Calculated properties

When Ba3Si6O12N2 (R-3) is calculated with r2SCAN meta-GGA, the ΔEf is -2.88 eV atom⁻¹. When a (012)-oriented surface of Ba2La2FeCrTi2O12 (Pm) is calculated with r2SCAN meta-GGA, the surface formation energy is 1.21 J m⁻². When LiVO3 (Pnma) is calculated with r2SCAN meta-GGA, the ΔEf is -2.48 eV atom⁻¹. When LaAsS (P2_1/m) is calculated with HSE06 hybrid DFT, the calculated smallest valence-to-conduction band separation at the same k-point is 0.40 eV and the calculated band gap including spin-orbit coupling is 0.39 eV. We ran HSE06 hybrid DFT on Ba3V4O13 (C2/c) and found that its magnetization M is 0.00 μB/atom. We ran r2SCAN meta-GGA on a neutral missing Sc atom (v(Sc)) in ScZn (Pm-3m) and found that its vacancy-induced change in total magnetic moment is 0.00 μ_B. When Ti2Ir2SnTe (P-4m2) is calculated with r2SCAN meta-GGA, the calculated density is 10.39 g/cm³, the ΔE vs. competing phases is -34 meV per atom and the cohesive energy is 5.66 eV atom⁻¹. When a (110)-oriented surface of AlTaO4 (I4_1md) (slab: large) is calculated with the study of adsorption in HSE06+D4 (starting from r²SCAN's structures), the HSE06-D4 adsorption energy of OH is 1.40 eV. When LaHfTaO6 (P2_12_12_1) is calculated with HSE06, of the electrons alone, at long wavelengths, the index of refraction is 2.057 and the refractive index anisotropy (Δn) is 0.048. When LiScSi (F-43m) is calculated with r2SCAN meta-GGA, the shear elastic modulus is 32 GPa and the E is 82 GPa. When AgI (Fm-3m) is calculated with HSE06+D3, the magnetization M is 0.00 μB/atom. When Ti2AgC (P21/m) is calculated with r2SCAN meta-GGA, the ΔEf is -0.55 eV atom⁻¹. Measurements on Ge0.5Si0.5 (alloy, amorphous) find an optical gap of 1.43 eV (film, hydrogenated a-Si,Ge:H, about 50 at.% Ge, magnetron sputtered, Tauc plot). When ordered Ge0.5Si0.5 (R-3m) is calculated with HSE06 hybrid DFT, the calculated smallest valence-to-conduction band separation at the same k-point is 1.31 eV and the calculated band gap including spin-orbit coupling is 0.75 eV. We ran HSEsol on Mg24HgZn7O32 (P-42m) and found that its magnetization M is 0.00 μB/atom. We ran r²SCAN+rVV10 on a (010)-oriented surface of Mg34SiTe36 (Pm) and found that its surface formation energy is 0.46 J m⁻². We ran r2SCAN meta-GGA on Ac2CuGa3 (P6/mmm) and found that its magnetization M is 0.00 μB/atom. When a (110)-oriented surface of Ta4WGe3 (I4/mcm) is calculated with r2SCAN meta-GGA, the surface formation energy is 2.07 J m⁻². When MgNiGa (P4/nmm) is calculated with DFT (PBEsol), the bulk modulus B0 is 74 GPa. We ran r²SCAN+rVV10 on ordered In0.875Al0.125As (P-42m) and found that its shear elastic modulus is 30 GPa and its E is 78 GPa. We ran r²SCAN+U+rVV10 on Ti3Ge7WTcF32 (Cm) and found that its calculated density is 4.01 g/cm³ and its ΔE vs. competing phases is 66 meV per atom. When a (12-1)-oriented surface of La11AgTa4O28 (P2/m) is calculated with r2SCAN meta-GGA (remark: may be polar), the surface formation energy is 1.06 J m⁻². We ran r2SCAN meta-GGA on NaMg2Zr2TaN6 (Fddd) and found that its cell volume per atom is 11.3 A^3/atom. When LiZnAsO4 (R3) is calculated with r2SCAN meta-GGA, the bulk modulus B0 is 79 GPa. We ran r2SCAN meta-GGA on LaBS3 (Pna2_1) and found that its shear elastic modulus is 24 GPa and its E is 63 GPa.